First-principles data

BaErAgS3 (C2/m)
functional: r²SCAN
ν of the strongest IR band: 164 1/cm
intensity of the strongest infrared line: 597 km/mol
total intensity of the IR-active modes: 2302 km/mol
maximum polar LO phonon wavenumber: 297 1/cm

monoclinic Ca<sub>2</sub>InMoO<sub>6</sub> (P2<sub>1</sub>/c)
functional: r2SCAN+U and HSE06
ν of the strongest IR band: 586 1/cm
intensity of the strongest infrared line: 1208 km/mol
total intensity of the IR-active modes: 11094 km/mol
maximum polar LO phonon wavenumber: 760 1/cm